We ran r²SCAN on the (10-10) surface of Ca3Rh5In [P-3m1] and found that its surface energy γ is 1.46 J m-2.

We ran r²SCAN on diphosphorus pentoxide (P2O5) [P4_12_12] (temperature: 300, grain: 20) and found that its c-axis lattice thermal conductivity at 300 K from the Boltzmann transport equation with r2SCAN is 26.42 W/m·K.

We ran r²SCAN on GaAlS2 [C2/c] and found that its bulk elastic modulus is 18 GPa.

When CsScHf3O8 [Cm] is calculated with r2SCAN0, the calculated energy band gap is 7.10 eV.

When Sn5Ge [Ccce] is calculated with r²SCAN, the bulk elastic modulus is 44 GPa.

When CuPt-ordered In2AsP [R3m] is calculated with r2SCAN+rVV10, the cell volume per atom is 26.8 Å³ per atom.

When Li2BeGeS4 [I-4] is calculated with HSE, the calculated energy band gap is 3.89 eV.

When ZnAlON [R3m] is calculated with r²SCAN, the high-frequency dielectric constant ε∞ (r2SCAN) is 4.15.

We ran r²SCAN on TmGeO(01-13) surface [P-3m1] (remark: may be polar) and found that its surface energy γ is 1.16 J m-2.

We ran Eliashberg theory (on r2SCAN's linear response, with PBEsol's spin-orbit correction) on NaPt2Be2 [I4/mmm] (spin-orbit: if heavy) and found that its clean-limit coherence length (r2SCAN, with any SOC correction) is 174 nm, its relative spread of the superconducting gap over the Fermi surface (r2SCAN, with any SOC correction) is 132 % and its r2SCAN λ⟨ω²⟩ with spin-orbit correction where applied is 435 meV².

When Cs2Zn3Se4 [Ibam] is calculated with r²SCAN, the crystallographic density Dx is 4.97 g/cm3, the decomposition energy (negative if stable) is -36 meV/atom and the crystal binding energy relative to isolated atoms is 2.87 eV/atom.

We ran revTPSS on NaAgSiS3 [Cc] and found that its cell volume per atom is 22.9 Å³ per atom.

When HfWRe2N6(100) surface [Amm2] is calculated with r²SCAN, the work function Φ is 3.24 eV.

When BiN [P63mc] is calculated with HSE, the calculated energy band gap is 0.55 eV.

When Cu2MoO4 [P2/c] is calculated with r2SCAN+U, the net magnetization is 0.00 μB per atom.

We ran phonons at Γ and the response to a field (r2SCAN+rVV10) on CsKSn2Sb2 [P3m1] (temperature: 300, bands: hse06, carriers: electrons, doping: 19) and found that its relative permittivity εr (static, AMSET input) is 12.0 and its effective phonon energy for polar optical scattering is 13 meV.